First-principles data

F_O in low-density a-InGaZnO4 (4.75 g/cm³), original O-site coordination: 1 Ga + 2 In at 1.83, 2.10 and 2.21 Å, respectively
functional: HISS
remark: a learned potential made the glass; not checked against measurements; one site in one model; includes a lasting rearrangement of the glass
(+/-) transition level below the conduction band: -0.09 eV